DFT results

Crystal & Symmetry & Case & Functional & Remark & Highest stable charge [e] \\
\hline
InGaZnO$_4$ & P2/m, no. 10 & N-Ga pair (N$_\text{O}$–Ga$_\text{Zn}$), long-range-ordered alloy & HSE06 & Ga_Zn–N_O(+4) may not be converged; shallow levels aren't counted & 4 \\